formula, theory, log₁₀(ρc in Ω·cm²)
"As-for-Si substitution at plane 4, site 4 (4-fold coordinated by Si) in a-Ti0.50Si0.50-on-Si contact sample 14", "a tunnelling model on r²SCAN (VASP, relaxed)", -9.50
"atom of indium inserted among 2 Ti and 9 Si neighbours in a void of the amorphous Ti0.50Si0.50 contact film on Si (sample no. 4, site no. 1)", "a tunnelling model on r²SCAN (VASP, relaxed, spin orbit: False)", -8.37